Calculated properties

Formula & Symmetry & Theory & V/N [Å3/atom] \\
\hline
hexagonal CrB₄O₆N & P6₃/m, no. 176 & r2SCAN+U & 8.7 \\